Computed values

PBEsol run on OH-terminated α-cristobalite SiO2(101) with 4.9 single Si-OH groups per nm², band of the Hf-O stretch of O bonded to C and Hf (mixed with the skeletal bend at O bonded to C and Hf; rock of CH3 bonded to C; the higher in wavenumber of 2 such; one mode per cell) at the reacting site after the step O-H* + Hf(OEt)4 → O-Hf(OEt)3* + EtOH, supercell cross-section 1.6 nm² (remark: not checked against measurements; the product may have lower forms) finished: integrated IR absorption intensity per cell, polarised along the surface normal = 7.4 km/mol